Simulation summary

Within GW (G₀W₀@PBEsol), In₄SSe₃ [P3m1, trigonal] is found to have a calculated E_gap of 1.07 eV.